First-principles data

cerium monotelluride (CeTe), (110) film, approximately 8 Å thick, with Bi on the outermost Ce sites by r2SCAN => calculated band gap Eg 0.0 eV
W3MoGeSi7 in Cm, neutral Si vacancy (site 7 of 7), 36-atom cell, from the pure elements by rev-vdW-DF2 (remark: doubtful: it includes the strain energy of another functional's geometry) => E_form 2.5 eV